First-principles data

1. Ga3AlN2Sb2 (Cm): LDA computed band gap 0.00 eV
2. LiAgAl2 (P4/mmm): HSEsol computed band gap 0.00 eV